| compound | space group | case | functional | remark | result |
|---|---|---|---|---|---|
| reaction Hf(CH3)Cp2* → Hf(CH3)(Cp)* + (Cp)* on Hf/N-terminated HfN(100) | - | - | RPBE//rev-vdW-DF2 | - | activation energy from the adsorbed reactant 0.70 eV |
| an As vacancy near the interface of pseudomorphic In0.5Al0.5As on In0.5Ga0.5As(001) | - | 3.7 Å into the In0.5Ga0.5As from interface 1, at a site bonded to 2 Ga + 2 In, Fermi level at the VBM of In0.5Ga0.5As, against grey As | HISS | one site in one model; not converged with the cell's size; not checked against measurements | E_f (q = -1) 4.29 eV |
| HfSiO4 | I41/amd | Zn on Hf's site, charge -1, spin 1/2, about Cs symmetry, nucleus: Zn with 6 O at 2.06 to 2.26 Å, part of the defect, 2.7 Å from the atom with the most spin | PBEsol on HSE06 geometries | this charge is never the stable one | ⁶⁷Zn quadrupolar coupling constant CQ 15.0 MHz; site spin magnetisation (Voronoi-cell integration) 0.007 electrons |
| GaN | P6₃mc | Sn substituting for Ga at an a-type threading edge dislocation (TED), Burgers vector 1/3⟨11-20⟩, line along [0001], glide plane (1-100), core structure: 8 ring, one defect per 10.4 Å of line | DFT (r2SCAN) | not checked against measurements | core-site defect level (+1/-1) above bulk Ev 1.41 eV |
| NbC | Fm3̄m | chlorine interstitial migration, at the rate-limiting saddle point for three-dimensional migration, Cl adjacent to 4 C and 3 Nb, while at equilibrium Cl replaces one C and pushes it off its site | DFT (r2SCAN) | - | QTAIM atomic charge q(Cl) -0.57 e; Bader atomic volume of chlorine 11.5 Å3 |
| alpha-quartz SiO₂(0001) carrying 9.7 geminal silanols per square nanometre | - | band of the O-H stretch of hydrogen-bonded OH bonded to Si (the lower in wavenumber of 2 such; 4 modes per cell) at the reacting site before the step O-H* + HfCl4 → O-HfCl3* + HCl, 1.4 nm² per periodic cell | DFT (PBEsol) | not checked against measurements | surface-normal component of the infrared intensity per cell 15 km/mol |
| TiZrPb2O6 | No. 160 | Er incorporated on the Pb sublattice, on the 3a site with 9 O neighbours at a mean 2.77 Å | r²SCAN with HSE06 band edges + a polaron self-interaction correction | this method missed its lab check on levels | zero-phonon line (ZPL) for hole capture at q = 0 3.33 eV; reorganisation energy λ for hole capture by a centre of charge 0 0.75 eV; mean phonon energy of the q → q + 1 hole-capture transition with q = 0 77 meV; lower bound to the Huang-Rhys S factor for hole capture at a centre in charge state 0 9.8; classical barrier ΔEb for non-radiative hole capture in the 0 charge state 2.20 eV; spectral width of the emission at T = 300 K (h⁺ capture, initial q = 0) 0.60 eV |
| atomic H on the TiN(100) surface | - | lowest-energy site at a coverage of 1.4 H/nm² | BEEF-vdW on rescaled rev-vdW-DF2 geometries | the same calculation in rev-vdW-DF2 missed its lab check on pure metals; run without spin, though it may be magnetic | reaction energy for 1/2 H₂(g) → H(ads) (negative means exothermic) 0.38 eV |
| amorphous In-Zn mixed oxide with a molar In-to-Zn ratio of 5:1 | - | O atom (bonded to 3 In and 1 Zn; to 3 In without the defect; 3.69 Å from the defect) at interstitial H (charge -1; as a hydroxyl; nearest metals Zn at 2.3 Å, Zn at 2.6 Å, In at 2.7 Å, In at 2.7 Å and In at 3.0 Å) | DFT (r2SCAN) | not checked against measurements; a learned potential made the glass; it may ionize in a larger cell; metals trap two of the electrons, and in HSE06 such forms are almost never as stable as charge +1; includes a lasting rearrangement of the glass; without the cell's charged background, about 0.2 eV higher per unit of positive charge; with the core hole its sign may differ | initial-state O 1s binding energy relative to the average for oxygen in the defect-free film -0.24 eV; initial-state ΔBE(O 1s) vs. the same atom without the defect 0.17 eV |
| pristine Ru(0001) | - | band of the umbrella of CH3 bonded to N (mixed with the antisymmetric deformation of CH3 bonded to N; 2 modes per cell) at the reacting site before the step NMe2* → MeN=CH2* + H* (earlier: NMe2 is adsorbed alone), 1.0 nm² per periodic cell | DFT (PBEsol) | such values missed their lab check in r2SCAN+rVV10 | intensity-weighted average harmonic wavenumber 1386 cm-1 |
| Hf-on-Si substitution near the interface between an orthorhombic Hf₀.₅Zr₀.₅O₂(100) overlayer and amorphous SiO₂ | - | 1.2 Å into the amorphous SiO2 from interface 2, at a site bonded to 4 O, Fermi level at the VBM of orthorhombic Hf0.5Zr0.5O2, against hcp Hf and Si | DFT (r2SCAN) | one site in one model; its rebonding leaves an atom further out short of a bond; not checked against measurements | E_f (q = +2) -2.60 eV; E_f (q = +1) -2.15 eV |
| M-phase (P21/c) Hf₀.₅Zr₀.₅O₂ (1̄11) film with 6 layers of metal ions and vacuum on both sides | - | Hf and Zr in alternate planes, with 2 H2O taken up on each face, doped with 2 Gd for Hf and 1 O vacancy per 44 Å² cell, dopants in the middle layers | r²SCAN+rVV10 | not checked against measurements; sensitive to the arrangement of H; its sign can depend on which middle layer the dopants took | doping-induced change in the work function difference between faces (initially higher vacuum-level face minus initially lower) 0.46 eV |
| zinc-blende GaAs | - | interstitial vanadium, most stable configuration on the diffusion path | DFT (r2SCAN) | this method missed its lab check | defect relaxation volume in charge state +2 at EF = E_VBM 13.4 Å3; relaxation volume ΔV_rel of the +2 charge state, Fermi energy at the conduction band edge 48.8 Å3 |
| SiH₂I₂* ⟶ SiHI₂* + H* on a 5.1 nm⁻² F-precovered, Si-terminated PtSi(011) surface (b < a < c) | - | slab cell with a surface area of 1.58 nm² | r²SCAN+rVV10//rev-vdW-DF2 | the same calculation in rev-vdW-DF2 missed its lab check on clean surfaces' barriers | Ea,rev (from separately adsorbed products) 0.56 eV |
| (100)-oriented Si₀.₅Ge₀.₅ with a 2×1 surface whose dimer atoms each carry one Cl | - | etch step (*Ge)GeCl3 + *Si-Cl → *Ge-*Si + GeCl4(g), where the two that stay were already bonded before the step (GeCl4 leaving, with a neighbour's Cl; once the site has reacted with 2 HCl), starting coordination of the Ge site: 3 Cl at 2.15, 2.15, 2.16 Å + 1 Ge at 2.49 Å, scissile bond 2.49 Å, A_cell = 1.22 nm² | HSE06-D3(BJ)//r²SCAN+rVV10 with a ωB97M-V cluster correction | r2SCAN+rVV10 missed its lab check on desorption; includes the strain of a crowded layer; may include the relief of strain in an etched pit; one random arrangement of the alloy | energy change on reaction to the separated products 2.04 eV |
| RhAl | Pm3̄m | vacancy-mediated migration of osmium, substitutional on the Rh site, paired with V_Rh | DFT (r2SCAN) | not checked against measurements; activation energies built on it missed their lab check | Em (3D) 4.81 eV; peak energy of the highest impurity–vacancy exchange step, measured from the most strongly bound impurity–vacancy pair 4.81 eV |
| 4H-SiC | P6₃mc | Ga_Si-Cᵢ, ground-state configuration in each charge state | DD-r²SCAN | not checked against measurements | E(0/−) - E_VBM 2.20 eV; dε(0/-1)/dP, referenced to the VBM 2 meV/GPa; pressure coefficient of the energy separation from the (0/-1) level up to the CBM 1 meV/GPa |
| formation of HI* and OH* from H₂O* and I* on the silicon-terminated HfSi(210) surface (indexed with b < c < a) | - | - | rev-vdW-DF2 | not checked against measurements | reaction energy for separately adsorbed reactants and products 0.77 eV |
| As replacing Ga near the interface between an Al₂O₃ overlayer and cation-terminated In₀.₅Ga₀.₅As(001) | - | 3.1 Å inside In₀.₅Ga₀.₅As from interface 1, the cation-terminated top In₀.₅Ga₀.₅As (001) surface capped by Al₂O₃ | HISS | one site in one model; the defect moves or rebonds away from this site; the same calculation in HSE06 missed its lab check | defect transition level (+1/0) above EV of In₀.₅Ga₀.₅As 0.54 eV |
| beta-Ga2O3 | C2/m | Sn on Ga's site next to a vacancy of O, on the Ga site with 6 O neighbours at a mean 2.00 Å and the O site with 4 Ga neighbours at a mean 2.01 Å, net spin 1 μB at charge +2 and 0 μB at charge +1, in a metastable form at charge +2 and +1 | DFT (r2SCAN) | one charge is never the lowest (negative U); the pair isn't bound at some charges; this method missed its lab check | E(2+/+) - E_VBM 1.64 eV; E_CBM - E(2+/+) 1.39 eV |
| GaAl₃P₄ | P4̄3m | Mn_Al, alloy with an ordered atomic arrangement | hybrid DFT (HSE06) | - | d_min(Mn–P), q = +1 2.38 Å; Mn dopant offset from the lattice site at q = +1 0.03 Å; d_min(Mn–P), q = 0 2.41 Å; Mn dopant offset from the lattice site at q = 0 0.00 Å; d_min(Mn–P), q = -1 2.44 Å; Mn dopant offset from the lattice site at q = -1 0.00 Å |
| diamond (C) | - | Liᵢ, uncharged, spin moment 1 μB per defect, 1e20 defects per cm³, 300 K, single-mode relaxation time approximation | HSE06 (partly with r²SCAN force constants) + T-matrix and Boltzmann transport | the same calculation in r2SCAN missed its lab check; leaves out scattering by the defect's spin or reorientation; from a small supercell, whose images affect the defect strongly | vibrational frequency below which modes carry 50% of the phonon heat flux 7.0 THz; phonon mean free path at 50% cumulative thermal conductivity 1600 nm |
| CoSi | P2₁3 | C atoms randomly occupying interstitial sites, concentration of 3.1 per 100 lattice sites, magnetic moments initialized parallel, no lattice vibrations, isotropic average, spin-up and spin-down channels conducting in parallel | PBEsol + Kubo-Greenwood | not checked against measurements; spin mixing could raise it; unreliable and perhaps mostly an artifact, as the method gives even the perfect crystal a sizable resistivity; the host has few or slow carriers, so it may be off severalfold; the interstitials may not be on their most stable site; another site could change it twofold or more | residual electrical resistivity 399 μΩ cm; residual resistivity per unit defect concentration 130 μΩ cm per % of sites |
| amorphous In-Zn oxide (In:Zn = 1:3) | - | Zn atom (bonded to 4 O; to 5 O without the defect; 2.53 Å from the defect) at an O vacancy (charge 0; the missing O was bonded to 2 In and 2 Zn; nearest metals In at 1.5 Å, In at 2.0 Å, Zn at 2.5 Å, Zn at 2.9 Å and Zn at 3.0 Å) | HSE06 on r²SCAN geometries | such values missed their lab check; a learned potential made the glass; includes a lasting rearrangement of the glass | C_Q(⁶⁷Zn) -16.3 MHz |
| N_O near the a-SiO₂/a-InGaZnO₄ interface | - | distance to interface 1 = 0.3 Å, in a-SiO₂, nearest neighbors 1 × In, 1 × Si, 1 × Zn | TASK | one site in one model; a nearby site is lower; a lower state of another sort isn't counted; includes a wider rearrangement of the stack; not converged with the cell's size; an unsure charge correction; its depth differs with its charge; the same calculation in HSE06 missed its lab check | disproportionation energy U_eff for 2 D^q → D^(q+1) + D^(q−1), q = +4 -1.02 eV; disproportionation energy U_eff for 2 D^q → D^(q+1) + D^(q−1), q = +3 0.92 eV |
| reactant-side complex (gas-phase protolysis, Mo(OH)₃Cl₂ + H₂O → Mo(OH)₄Cl + HCl) | - | multiplicity: doublet | PW6B95-D3(BJ)//ωB97X-D3(BJ) | not checked against measurements | H(298 K) − ΣH(free reactants, 298 K) -49.5 kJ mol⁻¹ |
| amorphous In-Zn oxide (In:Zn = 1:2) | - | O atom (bonded to 2 In and 2 Zn at 1.96 to 2.24 Å), defect-free, quenched sample 5 | LAK on r²SCAN geometries | such values missed their lab check; a learned potential made the glass | ¹⁷O quadrupolar coupling constant C_Q -1.62 MHz |
| aqueous oxidation of the Si-Si bond of SiH-Si at a corner of a ten-atom cage cut from silicon and capped with H, as on a (111) face (a cluster model of silicon) by peracetic acid with HF | - | 3 extra explicit H2O, preassociated etchant at 1 mol/L, multistep oxidation | ωB97M-V/C-PCM//B3LYP-D4 | this method missed its lab check | reactant-complex free energy at 25 °C, referenced to the free reactants 35.9 kJ mol⁻¹; G(adduct intermediate) − G(separated reactants) at 25 °C 119.1 kJ mol⁻¹; TS2 free energy relative to the sum of the isolated reactants (Si-O forms as Si-Si and O-O break with H transfer, T = 25 °C) 134.5 kJ mol⁻¹; Gibbs free energy of the product complex relative to the separated reactants at 25 °C -441.6 kJ mol⁻¹ |
| reaction AlH(CH3)2* → AlH(CH3)* + CH3* on Al-terminated RuAl(100) precovered with 1.9 chd per nm² | - | 1.61 nm² cell, chd: 1,3-cyclohexadiene | harmonic transition-state theory on optB88-vdW//rev-vdW-DF2 | the same calculation in rev-vdW-DF2 missed its lab check on clean surfaces' barriers | decadic logarithm of the forward rate coefficient in s⁻¹ at 200 °C 3.3; decadic logarithm of the forward rate coefficient in s⁻¹ at 300 °C 5.1; decadic logarithm of the forward rate coefficient in s⁻¹ at 400 °C 6.3; log10 of the reverse rate coefficient in s⁻¹ per surface site at 300 °C, for unit coverages of the reacting species 7.1; decadic logarithm of the reactive sticking coefficient at 300 °C in the absence of blocking by the layer 0.0 |
| CuAu-I ordered InGaAs2 | P-4m2 | Be on Ga's site next to a vacancy of As, an ordered alloy, in its lowest form at each charge | DD-r²SCAN | not checked against measurements | defect relaxation volume in charge state +2 at EF = E_VBM 12.4 Å3; relaxation volume ΔV_rel of the +2 charge state, Fermi energy at the conduction band edge 44.3 Å3; biaxial strain coefficient of the formation energy ((001) plane, tensile strain positive) in charge state +2, Fermi energy at the valence-band maximum -126 meV/%; lower limit over orientations of the formation energy vs. tensile strain slope, [100] uniaxial stress in the tetragonal setting, charge +2, Fermi energy at the valence band edge -103 meV/%; max. dE_f/dε over orientations (uniaxial stress ∥ [100], tetragonal cell, tensile ε > 0, q = +2, EF = E_VBM) -20 meV/% |
| CH₃C* on NiSi(010) (Ni/Si termination, cell with b < a < c) | - | - | r²SCAN+rVV10//rev-vdW-DF2 | the same calculation in rev-vdW-DF2 missed its lab check | formation energy (reference species: CH₄(g), H₂(g)) 1.53 eV |
| gas-phase proton-transfer reaction MoO(CH₃O)₂Cl₂ + CH₃OH → MoO(CH₃O)₃Cl + HCl | - | - | ωB97X-D3(BJ) | - | Mo–O internuclear separation for the new bond in the first-listed product 1.86 Å; first-product Mayer bond order for the newly created Mo–O bond 1.03; first product's Hirshfeld charge on molybdenum 0.95 e; r_H–Cl (new bond in product 2) 1.28 Å; Mayer bond order of the new H-Cl bond in the second product 0.99 |